Relaxed structures from a DFT study of Ru substituting for Si at the (114)[1-10] symmetric tilt grain boundary in C11b MoSi2

They can include metastable forms and reference structures, such as a clean host or a free molecule. Learned potentials proposed many of the starting structures, and made any amorphous part.

A periodic cell (Mo48RuSi95), relaxed in r2SCAN with the first 24 atoms held:
144
Lattice="6.792 -5.9819 0 6.792 5.9819 0 0 0 24.0344" pbc="T T T"
Si 7.597 -3.349 0.242
Si 5.333 2.633 0.242
Si 9.861 2.633 0.242
Mo 2.32 -0.952 0.492
Mo 6.848 -0.952 0.492
Mo 11.376 -0.952 0.492
Si 2.655 1.518 0.981
Si 7.183 1.518 0.981
Si 11.711 1.518 0.981
Si 4.716 -1.73 1.651
Si 9.244 -1.73 1.651
Si 6.98 4.252 1.651
Si 2.054 0.121 22.04
Si 6.582 0.121 22.04
Si 11.11 0.121 22.04
Si 6.552 -2.538 22.349
Si 4.288 3.444 22.349
Si 8.816 3.444 22.349
Mo 6.556 -5.119 22.925
Mo 4.292 0.863 22.925
Mo 8.82 0.863 22.925
Si 4.53 -1.563 23.307
Si 9.058 -1.563 23.307
Si 6.794 4.419 23.307
Mo 7.029 -5.203 2.064
Mo 4.765 0.779 2.063
Mo 9.293 0.778 2.064
Si 6.959 -2.637 2.562
Si 4.694 3.346 2.561
Si 9.222 3.345 2.56
Si 2.471 -0.048 3.014
Si 6.999 -0.05 3.013
Si 11.527 -0.05 3.012
Mo 4.72 -3.476 3.515
Mo 9.248 -3.475 3.518
Mo 6.984 2.506 3.516
Si 4.723 -0.903 4.054
Si 9.25 -0.904 4.057
Si 6.986 5.08 4.056
Si 6.98 -4.332 4.496
Si 4.716 1.649 4.494
Si 9.244 1.648 4.496
Mo 2.46 -1.771 4.992
Mo 6.988 -1.771 4.999
Mo 11.513 -1.771 4.996
Si 2.453 0.789 5.518
Si 6.98 0.787 5.513
Si 11.506 0.783 5.511
Si 4.716 -2.625 5.98
Si 9.243 -2.624 5.986
Si 6.981 3.359 5.979
Mo 0.189 -0.054 6.474
Mo 4.716 -0.056 6.473
Mo 9.237 -0.059 6.483
Si 6.983 -3.472 7.017
Si 4.709 2.519 7.012
Si 9.242 2.512 7.008
Si 2.449 -0.899 7.474
Si 6.968 -0.907 7.48
Si 11.502 -0.897 7.482
Mo 6.966 1.647 7.968
Mo 11.505 1.643 7.965
Mo 2.442 1.651 7.985
Si 4.712 -1.751 8.479
Si 9.234 -1.761 8.505
Si 6.971 4.234 8.47
Si 6.975 -5.198 8.928
Si 4.707 0.791 8.905
Si 9.236 0.775 8.929
Mo 9.225 3.347 9.401
Mo 4.694 3.364 9.41
Mo 6.945 -2.642 9.454
Si 2.45 -0.109 10.002
Si 6.951 -0.104 10.007
Si 11.476 -0.13 10.044
Si 4.721 -3.468 10.334
Si 6.994 2.554 10.351
Si 9.241 -3.439 10.455
Mo 4.721 -0.854 10.892
Mo 9.197 -0.872 10.937
Mo 7.022 5.111 10.906
Si 6.738 -4.435 11.315
Si 4.53 1.574 11.266
Si 9.02 1.558 11.285
Si 3.729 -2.651 12.262
Si 5.975 3.404 12.314
Ru 8.039 -2.82 12.479
Mo 2.368 0.736 12.458
Mo 11.201 0.916 12.516
Mo 6.716 1.012 12.507
Si 6.373 -1.381 12.781
Si 1.868 -1.605 13.041
Si 10.801 -1.603 12.96
Si 6.53 -4.327 13.658
Si 4.385 1.705 13.652
Si 8.877 1.725 13.682
Mo 4.316 -0.811 14.057
Mo 8.854 -0.718 14.114
Mo 6.569 5.186 14.107
Si 4.375 -3.36 14.556
Si 8.991 -3.416 14.551
Si 6.639 2.628 14.583
Si 2.07 0.025 15
Si 6.59 0.048 15
Si 11.114 0.028 15.025
Mo 6.624 -2.506 15.456
Mo 4.352 3.454 15.544
Mo 8.876 3.476 15.547
Si 6.611 -5.086 16.054
Si 4.349 0.882 16.064
Si 8.874 0.905 16.066
Si 4.368 -1.668 16.495
Si 8.881 -1.648 16.485
Si 6.616 4.326 16.517
Mo 2.077 1.765 16.985
Mo 6.598 1.764 17.013
Mo 11.145 1.774 17.008
Si 2.08 -0.789 17.515
Si 6.604 -0.794 17.506
Si 11.135 -0.788 17.521
Si 6.617 -3.357 17.961
Si 4.339 2.619 17.989
Si 8.868 2.617 17.993
Mo 4.335 0.052 18.481
Mo 8.862 0.051 18.488
Mo 13.392 0.056 18.49
Si 4.334 -2.519 19.014
Si 8.862 -2.52 19.012
Si 6.597 3.465 19.02
Si 2.07 0.893 19.484
Si 6.597 0.896 19.485
Si 11.125 0.897 19.485
Mo 2.07 -1.644 19.984
Mo 6.6 -1.645 19.972
Mo 11.123 -1.646 19.981
Si 6.595 -4.233 20.483
Si 4.331 1.744 20.487
Si 8.859 1.745 20.488
Si 4.325 -0.786 20.924
Si 8.851 -0.785 20.925
Si 6.587 5.199 20.925
Mo 8.865 -3.35 21.422
Mo 4.338 -3.349 21.425
Mo 6.6 2.631 21.427

A periodic cell (Mo48RuSi95), relaxed in r2SCAN with the first 24 atoms held:
144
Lattice="6.792 -5.9819 0 6.792 5.9819 0 0 0 24.0344" pbc="T T T"
Si 7.597 -3.349 0.242
Si 5.333 2.633 0.242
Si 9.861 2.633 0.242
Mo 2.32 -0.952 0.492
Mo 6.848 -0.952 0.492
Mo 11.376 -0.952 0.492
Si 2.655 1.518 0.981
Si 7.183 1.518 0.981
Si 11.711 1.518 0.981
Si 4.716 -1.73 1.651
Si 9.244 -1.73 1.651
Si 6.98 4.252 1.651
Si 2.054 0.121 22.04
Si 6.582 0.121 22.04
Si 11.11 0.121 22.04
Si 6.552 -2.538 22.349
Si 4.288 3.444 22.349
Si 8.816 3.444 22.349
Mo 6.556 -5.119 22.925
Mo 4.292 0.863 22.925
Mo 8.82 0.863 22.925
Si 4.53 -1.563 23.307
Si 9.058 -1.563 23.307
Si 6.794 4.419 23.307
Mo 7.028 -5.202 2.064
Mo 4.764 0.78 2.064
Mo 9.292 0.78 2.064
Si 6.957 -2.634 2.56
Si 4.692 3.348 2.558
Si 9.22 3.348 2.558
Si 2.468 -0.046 3.01
Si 6.998 -0.047 3.009
Si 11.525 -0.048 3.008
Mo 4.718 -3.472 3.515
Mo 9.245 -3.472 3.517
Mo 6.982 2.509 3.514
Si 4.718 -0.899 4.049
Si 9.247 -0.9 4.053
Si 6.982 5.083 4.053
Si 6.977 -4.327 4.492
Si 4.713 1.654 4.49
Si 9.241 1.653 4.49
Mo 2.458 -1.766 4.996
Mo 6.981 -1.764 5.001
Mo 11.511 -1.767 4.99
Si 2.447 0.796 5.511
Si 6.975 0.793 5.507
Si 11.505 0.785 5.503
Si 4.712 -2.618 5.972
Si 9.239 -2.617 5.979
Si 6.975 3.364 5.975
Mo 0.185 -0.05 6.471
Mo 4.709 -0.051 6.468
Mo 9.238 -0.051 6.478
Si 6.961 -3.463 7.009
Si 4.704 2.523 7.005
Si 9.236 2.512 7
Si 2.432 -0.89 7.467
Si 6.975 -0.889 7.479
Si 11.497 -0.895 7.474
Mo 2.407 1.667 7.971
Mo 6.978 1.653 7.959
Mo 11.5 1.652 7.957
Si 9.231 -1.753 8.489
Si 4.677 -1.728 8.462
Si 6.962 4.239 8.473
Si 6.96 -5.192 8.919
Si 4.692 0.811 8.902
Si 9.243 0.779 8.909
Mo 9.223 3.335 9.44
Mo 4.691 3.362 9.391
Mo 6.945 -2.586 9.492
Si 2.41 -0.093 9.995
Si 6.946 -0.09 10.032
Si 11.514 -0.119 10.038
Si 4.751 -3.519 10.309
Si 6.968 2.545 10.333
Si 9.235 -3.413 10.417
Mo 4.654 -0.797 10.822
Mo 9.287 -0.884 10.931
Mo 6.985 5.12 10.897
Si 6.912 -4.408 11.301
Si 8.945 1.478 11.287
Si 4.514 1.597 11.283
Si 3.433 -2.628 12.013
Si 6.099 3.306 12.346
Si 8.183 -2.496 12.43
Ru 5.85 -2.501 12.502
Mo 6.727 0.883 12.495
Mo 2.257 0.951 12.512
Mo 11.19 0.952 12.513
Si 10.998 -1.518 12.96
Si 1.878 -1.473 13.104
Si 6.755 -4.351 13.715
Si 4.397 1.67 13.674
Si 8.889 1.711 13.674
Mo 4.309 -0.796 14.067
Mo 8.94 -0.748 14.097
Mo 6.553 5.178 14.101
Si 4.376 -3.343 14.532
Si 8.96 -3.351 14.57
Si 6.644 2.575 14.605
Si 6.613 -0.027 14.948
Si 11.128 0.05 15.039
Si 2.108 0.039 15.059
Mo 6.646 -2.535 15.509
Mo 4.368 3.455 15.543
Mo 8.869 3.472 15.533
Si 6.6 -5.095 16.082
Si 4.372 0.875 16.056
Si 8.872 0.893 16.074
Si 4.352 -1.662 16.495
Si 8.882 -1.657 16.495
Si 6.611 4.316 16.523
Mo 2.078 1.759 17.014
Mo 6.613 1.75 17.013
Mo 11.134 1.769 17.008
Si 2.079 -0.796 17.53
Si 6.618 -0.798 17.499
Si 11.134 -0.797 17.522
Si 6.605 -3.361 17.975
Si 4.342 2.611 17.988
Si 8.87 2.611 17.995
Mo 4.344 0.046 18.487
Mo 8.869 0.049 18.493
Mo 13.394 0.049 18.496
Si 4.339 -2.52 19.017
Si 8.864 -2.52 19.018
Si 6.597 3.457 19.022
Si 2.074 0.894 19.488
Si 6.6 0.89 19.488
Si 11.126 0.896 19.486
Mo 2.071 -1.647 19.983
Mo 6.599 -1.647 19.979
Mo 11.127 -1.648 19.985
Si 6.596 -4.236 20.487
Si 4.333 1.743 20.487
Si 8.86 1.742 20.49
Si 4.326 -0.787 20.926
Si 8.851 -0.787 20.927
Si 6.587 5.195 20.929
Mo 4.338 -3.351 21.427
Mo 8.866 -3.352 21.428
Mo 6.601 2.63 21.43

A periodic cell (Mo48RuSi95), relaxed in r2SCAN with the first 24 atoms held:
144
Lattice="6.792 -5.9819 0 6.792 5.9819 0 0 0 24.0344" pbc="T T T"
Si 7.597 -3.349 0.242
Si 5.333 2.633 0.242
Si 9.861 2.633 0.242
Mo 2.32 -0.952 0.492
Mo 6.848 -0.952 0.492
Mo 11.376 -0.952 0.492
Si 2.655 1.518 0.981
Si 7.183 1.518 0.981
Si 11.711 1.518 0.981
Si 4.716 -1.73 1.651
Si 9.244 -1.73 1.651
Si 6.98 4.252 1.651
Si 2.054 0.121 22.04
Si 6.582 0.121 22.04
Si 11.11 0.121 22.04
Si 6.552 -2.538 22.349
Si 4.288 3.444 22.349
Si 8.816 3.444 22.349
Mo 6.556 -5.119 22.925
Mo 4.292 0.863 22.925
Mo 8.82 0.863 22.925
Si 4.53 -1.563 23.307
Si 9.058 -1.563 23.307
Si 6.794 4.419 23.307
Mo 7.041 -5.206 2.067
Mo 4.777 0.776 2.065
Mo 9.305 0.776 2.064
Si 6.968 -2.64 2.563
Si 4.704 3.344 2.562
Si 9.232 3.342 2.561
Si 2.485 -0.054 3.01
Si 7.013 -0.054 3.012
Si 11.541 -0.055 3.011
Mo 4.737 -3.482 3.515
Mo 9.265 -3.481 3.515
Mo 7.001 2.501 3.514
Si 4.743 -0.911 4.054
Si 9.268 -0.911 4.055
Si 7.007 5.077 4.062
Si 7.001 -4.337 4.5
Si 4.738 1.643 4.494
Si 9.265 1.64 4.491
Mo 2.486 -1.78 4.998
Mo 7.007 -1.779 4.999
Mo 11.538 -1.778 4.996
Si 2.478 0.777 5.509
Si 7.005 0.777 5.512
Si 11.537 0.77 5.511
Si 4.748 -2.636 5.984
Si 9.269 -2.635 5.981
Si 7.008 3.351 5.978
Mo 0.222 -0.064 6.487
Mo 4.747 -0.07 6.478
Mo 9.271 -0.069 6.479
Si 7.001 -3.485 7.03
Si 4.744 2.508 7.006
Si 9.281 2.486 6.996
Si 2.478 -0.914 7.472
Si 7.006 -0.926 7.491
Si 11.539 -0.904 7.493
Mo 2.473 1.634 7.958
Mo 7.016 1.638 7.961
Mo 11.531 1.627 7.97
Si 4.737 -1.767 8.49
Si 9.25 -1.782 8.476
Si 7.012 4.239 8.464
Si 9.284 0.733 8.911
Si 4.75 0.783 8.901
Si 7.013 -5.165 9.02
Mo 9.29 3.302 9.433
Mo 4.723 3.357 9.409
Mo 6.986 -2.592 9.457
Si 2.501 -0.118 9.992
Si 7.002 -0.092 10.027
Si 11.534 -0.178 10.117
Si 4.835 -3.653 10.324
Si 9.278 -3.503 10.342
Si 7.028 2.554 10.323
Mo 4.767 -0.809 10.865
Mo 7.102 5.068 10.89
Mo 9.251 -0.968 10.956
Si 8.961 1.45 11.26
Si 4.565 1.584 11.257
Si 3.376 -2.591 11.881
Si 5.962 3.412 12.223
Si 8.095 -2.868 12.287
Si 6.725 -4.96 12.387
Ru 5.639 -2.966 12.461
Mo 2.391 0.837 12.472
Mo 6.745 1.087 12.513
Mo 10.994 0.739 12.568
Si 6.657 -1.15 13.037
Si 10.842 -1.661 13.061
Si 1.892 -1.541 13.157
Si 4.409 1.748 13.668
Si 8.895 1.737 13.669
Mo 4.331 -0.765 14.038
Mo 8.819 -0.776 14.119
Mo 6.52 5.152 14.071
Si 4.354 -3.421 14.515
Si 8.883 -3.389 14.566
Si 6.628 2.669 14.572
Si 2.057 0.064 15.018
Si 11.117 0.052 15.025
Si 6.592 0.101 15.083
Mo 6.577 -2.459 15.505
Mo 4.31 3.465 15.542
Mo 8.865 3.489 15.539
Si 6.577 -5.03 15.969
Si 4.32 0.901 16.059
Si 8.859 0.909 16.073
Si 4.33 -1.663 16.49
Si 8.827 -1.65 16.508
Si 6.585 4.35 16.52
Mo 2.054 1.771 16.999
Mo 6.585 1.783 17.016
Mo 11.102 1.777 17.005
Si 2.057 -0.779 17.514
Si 6.586 -0.802 17.513
Si 11.107 -0.777 17.516
Si 6.581 -3.351 17.952
Si 4.317 2.623 17.998
Si 8.851 2.625 17.999
Mo 4.322 0.061 18.479
Mo 8.846 0.062 18.493
Mo 13.374 0.067 18.472
Si 4.323 -2.512 19.012
Si 8.843 -2.512 19.015
Si 6.581 3.477 19.022
Si 2.052 0.901 19.483
Si 6.582 0.902 19.486
Si 11.111 0.905 19.48
Mo 2.058 -1.637 19.98
Mo 6.584 -1.64 19.981
Mo 11.112 -1.639 19.983
Si 6.584 -4.229 20.479
Si 4.322 1.748 20.488
Si 8.85 1.749 20.491
Si 4.316 -0.782 20.924
Si 8.841 -0.782 20.926
Si 6.579 5.206 20.92
Mo 4.331 -3.347 21.426
Mo 8.858 -3.349 21.425
Mo 6.594 2.635 21.429

A periodic cell (Mo48RuSi95), relaxed in r2SCAN with the first 24 atoms held:
144
Lattice="6.792 -5.9819 0 6.792 5.9819 0 0 0 24.0344" pbc="T T T"
Si 7.597 -3.349 0.242
Si 5.333 2.633 0.242
Si 9.861 2.633 0.242
Mo 2.32 -0.952 0.492
Mo 6.848 -0.952 0.492
Mo 11.376 -0.952 0.492
Si 2.655 1.518 0.981
Si 7.183 1.518 0.981
Si 11.711 1.518 0.981
Si 4.716 -1.73 1.651
Si 9.244 -1.73 1.651
Si 6.98 4.252 1.651
Si 2.054 0.121 22.04
Si 6.582 0.121 22.04
Si 11.11 0.121 22.04
Si 6.552 -2.538 22.349
Si 4.288 3.444 22.349
Si 8.816 3.444 22.349
Mo 6.556 -5.119 22.925
Mo 4.292 0.863 22.925
Mo 8.82 0.863 22.925
Si 4.53 -1.563 23.307
Si 9.058 -1.563 23.307
Si 6.794 4.419 23.307
Mo 7.067 -5.2 2.058
Mo 4.804 0.784 2.058
Mo 9.331 0.783 2.058
Si 6.988 -2.633 2.555
Si 4.725 3.35 2.558
Si 9.252 3.348 2.556
Si 2.514 -0.05 3.005
Si 11.57 -0.05 3.005
Si 7.043 -0.049 3.006
Mo 4.768 -3.477 3.504
Mo 9.298 -3.476 3.505
Mo 7.033 2.507 3.507
Si 4.784 -0.901 4.046
Si 9.311 -0.901 4.05
Si 7.047 5.083 4.051
Si 7.042 -4.331 4.486
Si 9.306 1.649 4.487
Si 4.778 1.651 4.487
Mo 2.529 -1.771 4.987
Mo 7.057 -1.77 4.981
Mo 4.794 4.212 4.99
Si 2.531 0.784 5.495
Si 7.059 0.784 5.503
Si 11.587 0.782 5.5
Si 4.799 -2.627 5.968
Si 9.33 -2.623 5.97
Si 7.063 3.357 5.973
Mo 0.278 -0.056 6.466
Mo 4.805 -0.057 6.463
Mo 9.334 -0.056 6.468
Si 7.074 -3.474 6.985
Si 4.813 2.515 6.997
Si 9.338 2.504 6.996
Si 2.545 -0.908 7.462
Si 7.081 -0.908 7.467
Si 11.609 -0.887 7.492
Mo 2.562 1.633 7.939
Mo 11.604 1.647 7.937
Mo 7.077 1.645 7.959
Si 4.828 -1.747 8.452
Si 9.339 -1.745 8.468
Si 7.077 4.24 8.457
Si 4.832 0.786 8.904
Si 9.381 0.763 8.925
Si 7.096 -5.167 8.96
Mo 7.099 -2.622 9.373
Mo 9.344 3.325 9.418
Mo 4.802 3.353 9.417
Si 2.593 -0.112 9.985
Si 7.088 -0.134 10.011
Si 11.668 -0.069 10.191
Si 9.363 -3.483 10.298
Si 4.836 -3.433 10.261
Si 7.097 2.538 10.324
Mo 4.868 -0.888 10.904
Mo 9.38 -0.9 10.925
Mo 7.221 5.086 10.869
Si 4.562 1.547 11.272
Si 9.02 1.517 11.295
Ru 6.532 -4.424 11.508
Si 8.181 -2.73 12.149
Si 3.667 -2.653 12.186
Si 5.992 3.405 12.18
Mo 2.271 0.904 12.449
Mo 6.685 0.968 12.526
Mo 10.98 0.929 12.71
Si 10.883 -1.556 13.05
Si 1.845 -1.542 13.038
Si 6.378 -1.512 13.054
Si 4.317 1.726 13.647
Si 8.788 1.712 13.694
Si 6.418 -4.258 13.764
Mo 4.231 -0.796 14.071
Mo 8.688 -0.839 14.065
Mo 6.475 5.209 14.052
Si 8.806 -3.376 14.53
Si 4.238 -3.357 14.595
Si 6.557 2.642 14.561
Si 1.994 0.058 15.009
Si 6.512 0.055 15.043
Si 11.019 0.042 15.064
Mo 6.522 -2.514 15.544
Mo 4.265 3.469 15.522
Mo 8.779 3.483 15.547
Si 6.526 -5.087 16.089
Si 4.263 0.896 16.061
Si 8.781 0.893 16.079
Si 4.268 -1.656 16.515
Si 8.789 -1.663 16.5
Si 6.529 4.328 16.507
Mo 8.796 -4.215 17.007
Mo 6.528 1.771 17.013
Mo 11.046 1.763 17.043
Si 2.01 -0.787 17.523
Si 6.537 -0.79 17.531
Si 11.06 -0.795 17.531
Si 6.537 -3.364 18.002
Si 4.276 2.616 17.996
Si 8.801 2.62 18.005
Mo 8.804 0.05 18.492
Mo 4.279 0.056 18.491
Mo 13.333 0.053 18.493
Si 4.283 -2.517 19.028
Si 8.813 -2.518 19.021
Si 6.548 3.466 19.024
Si 2.023 0.897 19.489
Si 6.55 0.897 19.492
Si 11.078 0.896 19.498
Mo 2.031 -1.643 19.986
Mo 6.56 -1.644 19.986
Mo 11.087 -1.645 19.985
Si 6.564 -4.237 20.494
Si 4.3 1.745 20.491
Si 8.827 1.745 20.494
Si 4.297 -0.785 20.93
Si 8.824 -0.786 20.932
Si 6.561 5.196 20.932
Mo 4.315 -3.351 21.435
Mo 8.844 -3.351 21.431
Mo 6.579 2.631 21.432

A periodic cell (Mo48RuSi95), relaxed in r2SCAN with the first 24 atoms held:
144
Lattice="6.792 -5.9819 0 6.792 5.9819 0 0 0 24.0344" pbc="T T T"
Si 7.597 -3.349 0.242
Si 5.333 2.633 0.242
Si 9.861 2.633 0.242
Mo 2.32 -0.952 0.492
Mo 6.848 -0.952 0.492
Mo 11.376 -0.952 0.492
Si 2.655 1.518 0.981
Si 7.183 1.518 0.981
Si 11.711 1.518 0.981
Si 4.716 -1.73 1.651
Si 9.244 -1.73 1.651
Si 6.98 4.252 1.651
Si 2.054 0.121 22.04
Si 6.582 0.121 22.04
Si 11.11 0.121 22.04
Si 6.552 -2.538 22.349
Si 4.288 3.444 22.349
Si 8.816 3.444 22.349
Mo 6.556 -5.119 22.925
Mo 4.292 0.863 22.925
Mo 8.82 0.863 22.925
Si 4.53 -1.563 23.307
Si 9.058 -1.563 23.307
Si 6.794 4.419 23.307
Mo 7.051 -5.203 2.054
Mo 4.788 0.779 2.054
Mo 9.316 0.78 2.058
Si 6.975 -2.636 2.55
Si 4.712 3.345 2.553
Si 9.239 3.344 2.553
Si 2.496 -0.055 3
Si 7.025 -0.051 3.002
Si 11.552 -0.054 3.002
Mo 4.748 -3.48 3.503
Mo 9.277 -3.48 3.496
Mo 7.014 2.503 3.506
Si 4.757 -0.904 4.041
Si 9.288 -0.905 4.044
Si 7.024 5.076 4.044
Si 7.016 -4.337 4.475
Si 4.754 1.645 4.479
Si 9.281 1.643 4.485
Mo 2.502 -1.778 4.982
Mo 7.03 -1.775 4.974
Mo 11.559 -1.775 4.983
Si 2.495 0.777 5.486
Si 7.031 0.78 5.499
Si 11.553 0.778 5.494
Si 4.764 -2.63 5.958
Si 9.294 -2.632 5.96
Si 7.033 3.352 5.968
Mo 4.771 -0.062 6.45
Mo 0.236 -0.067 6.457
Mo 9.297 -0.071 6.464
Si 7.036 -3.477 6.966
Si 4.771 2.502 6.983
Si 9.305 2.506 6.998
Si 2.505 -0.905 7.465
Si 7.036 -0.905 7.457
Si 11.566 -0.913 7.459
Mo 2.519 1.621 7.888
Mo 11.561 1.636 7.943
Mo 7.049 1.641 7.959
Si 4.748 -1.757 8.434
Si 9.314 -1.786 8.505
Si 7.042 4.233 8.465
Si 7.077 -5.193 8.9
Si 4.786 0.783 8.898
Si 9.325 0.763 8.907
Mo 6.987 -2.642 9.345
Mo 4.757 3.33 9.397
Mo 9.28 3.351 9.419
Si 7.092 -0.122 10.022
Si 11.597 -0.108 9.994
Si 2.582 -0.129 10.069
Si 4.793 -3.471 10.315
Si 7.047 2.529 10.328
Ru 9.123 -3.558 10.481
Mo 4.893 -0.925 10.878
Mo 9.432 -0.88 10.871
Mo 7.071 5.105 10.918
Si 4.423 1.504 11.233
Si 6.799 -4.432 11.293
Si 9.02 1.52 11.296
Si 3.705 -2.634 12.21
Si 5.931 3.368 12.216
Si 8.315 -2.589 12.37
Mo 11.26 0.94 12.509
Mo 6.626 0.991 12.544
Mo 2.126 0.934 12.64
Si 1.854 -1.541 13.049
Si 6.403 -1.514 13.029
Si 10.947 -1.512 13.096
Si 6.604 -4.236 13.675
Si 4.328 1.709 13.687
Si 8.807 1.72 13.676
Mo 4.25 -0.796 14.08
Mo 8.797 -0.785 14.098
Mo 6.518 5.21 14.096
Si 4.327 -3.354 14.568
Si 8.858 -3.37 14.631
Si 6.579 2.642 14.578
Si 6.547 0.054 15.036
Si 2.02 0.045 15.072
Si 11.088 0.062 15.051
Mo 8.825 3.474 15.538
Mo 6.559 -2.5 15.55
Mo 4.298 3.479 15.557
Si 6.561 -5.074 16.085
Si 4.298 0.902 16.083
Si 8.824 0.907 16.08
Si 4.298 -1.652 16.515
Si 8.828 -1.644 16.526
Si 6.566 4.334 16.521
Mo 2.033 1.768 17.045
Mo 6.558 1.772 17.025
Mo 11.087 1.774 17.019
Si 2.037 -0.788 17.538
Si 6.564 -0.783 17.534
Si 11.094 -0.785 17.537
Si 6.564 -3.357 18.007
Si 4.304 2.623 18.011
Si 8.828 2.621 18.003
Mo 4.301 0.056 18.499
Mo 8.829 0.059 18.498
Mo 13.358 0.057 18.501
Si 4.304 -2.513 19.029
Si 8.832 -2.512 19.034
Si 6.568 3.469 19.03
Si 2.042 0.899 19.503
Si 6.569 0.901 19.496
Si 11.098 0.901 19.496
Mo 2.047 -1.643 19.989
Mo 6.574 -1.641 19.989
Mo 11.103 -1.641 19.99
Si 6.575 -4.235 20.496
Si 4.313 1.747 20.496
Si 8.84 1.747 20.495
Si 4.308 -0.784 20.934
Si 8.835 -0.783 20.933
Si 6.571 5.198 20.934
Mo 8.852 -3.35 21.436
Mo 4.324 -3.349 21.433
Mo 6.588 2.632 21.434

A slab (Mo48RuSi95, net moment 0.8 μB), relaxed in r2SCAN with the first 24 atoms held:
144
Lattice="6.792 -5.9819 0 6.792 5.9819 0 0 0 35.92" pbc="T T F"
Si 2.052 0.13 16.226
Si 6.58 0.13 16.226
Si 11.108 0.13 16.226
Si 6.548 -2.53 16.537
Si 4.284 3.452 16.537
Si 8.812 3.452 16.537
Mo 6.553 -5.111 17.121
Mo 4.289 0.871 17.121
Mo 8.817 0.871 17.121
Si 4.532 -1.551 17.494
Si 9.06 -1.551 17.494
Si 6.796 4.431 17.494
Si 7.612 -3.339 18.455
Si 5.348 2.643 18.455
Si 9.876 2.643 18.455
Mo 2.321 -0.945 18.718
Mo 6.849 -0.945 18.718
Mo 11.377 -0.945 18.718
Si 2.659 1.523 19.21
Si 7.187 1.523 19.21
Si 11.715 1.523 19.21
Si 4.719 -1.729 19.872
Si 9.247 -1.729 19.872
Si 6.983 4.253 19.872
Si 4.021 -2.664 6.495
Si 8.549 -2.664 6.495
Si 6.285 3.318 6.495
Mo 2.046 0.941 6.883
Mo 6.574 0.941 6.883
Mo 11.102 0.941 6.883
Si 1.989 -1.564 7.262
Si 6.517 -1.564 7.262
Si 11.045 -1.564 7.262
Si 6.567 -4.23 7.659
Si 4.303 1.751 7.659
Si 8.831 1.751 7.659
Mo 4.311 -0.801 8.266
Mo 8.839 -0.801 8.266
Mo 6.575 5.181 8.266
Si 4.335 -3.384 8.798
Si 8.863 -3.384 8.798
Si 6.599 2.598 8.798
Si 2.05 0.057 9.235
Si 6.578 0.057 9.235
Si 11.106 0.057 9.235
Mo 6.578 -2.504 9.715
Mo 4.314 3.478 9.715
Mo 8.842 3.478 9.715
Si 6.58 -5.055 10.209
Si 4.316 0.927 10.209
Si 8.844 0.927 10.209
Si 4.318 -1.641 10.687
Si 8.846 -1.641 10.687
Si 6.582 4.341 10.687
Mo 2.05 1.774 11.224
Mo 6.578 1.774 11.224
Mo 11.106 1.774 11.224
Si 2.053 -0.785 11.707
Si 6.58 -0.785 11.707
Si 11.108 -0.785 11.707
Si 6.58 -3.359 12.182
Si 4.316 2.623 12.182
Si 8.844 2.623 12.182
Mo 4.315 0.063 12.678
Mo 8.843 0.063 12.678
Mo 13.371 0.063 12.678
Si 4.314 -2.508 13.21
Si 8.842 -2.508 13.21
Si 6.578 3.474 13.21
Si 2.051 0.905 13.679
Si 6.579 0.905 13.679
Si 11.107 0.905 13.679
Mo 2.054 -1.634 14.178
Mo 6.582 -1.634 14.178
Mo 11.11 -1.634 14.178
Si 6.581 -4.227 14.678
Si 4.317 1.755 14.678
Si 8.845 1.755 14.678
Si 4.311 -0.773 15.113
Si 8.839 -0.773 15.113
Si 6.575 5.208 15.113
Mo 4.327 -3.341 15.626
Mo 8.855 -3.341 15.626
Mo 6.591 2.64 15.626
Mo 7.046 -5.199 20.283
Mo 4.782 0.784 20.284
Mo 9.31 0.784 20.284
Si 6.971 -2.633 20.779
Si 4.709 3.349 20.782
Si 9.236 3.349 20.782
Si 2.489 -0.047 21.235
Si 7.016 -0.045 21.237
Si 11.545 -0.047 21.236
Mo 4.738 -3.474 21.734
Mo 9.268 -3.472 21.73
Mo 7.004 2.51 21.736
Si 4.747 -0.901 22.273
Si 9.275 -0.902 22.27
Si 7.01 5.082 22.278
Si 7.004 -4.332 22.713
Si 4.741 1.65 22.715
Si 9.268 1.649 22.717
Mo 2.488 -1.771 23.216
Mo 7.014 -1.77 23.208
Mo 11.543 -1.77 23.217
Si 2.479 0.785 23.733
Si 7.009 0.789 23.741
Si 11.541 0.783 23.737
Si 4.749 -2.629 24.197
Si 9.277 -2.632 24.193
Si 7.013 3.355 24.204
Mo 0.219 -0.055 24.692
Mo 4.745 -0.058 24.685
Mo 9.276 -0.066 24.696
Si 7.018 -3.472 25.221
Si 4.747 2.509 25.234
Si 9.277 2.511 25.238
Si 2.481 -0.899 25.705
Si 7.006 -0.892 25.703
Si 11.552 -0.907 25.714
Mo 2.49 1.648 26.171
Mo 11.538 1.639 26.201
Mo 7.011 1.66 26.2
Si 4.721 -1.776 26.671
Si 9.278 -1.842 26.667
Si 7.025 4.227 26.701
Si 9.317 0.741 27.108
Si 7.043 -5.167 27.172
Si 4.758 0.783 27.15
Mo 6.99 -2.602 27.614
Mo 4.736 3.32 27.67
Mo 9.268 3.334 27.657
Si 2.512 -0.058 28.173
Si 6.983 -0.097 28.233
Si 11.559 -0.084 28.268
Si 4.746 -3.437 28.648
Si 6.962 2.614 28.676
Ru 9.109 -3.573 29.029
Mo 9.298 -1.079 28.98
Mo 4.736 -0.917 29
Mo 7.064 5.152 29.023
Si 8.866 1.322 29.401
Si 4.414 1.472 29.492
Si 6.915 -4.385 29.558
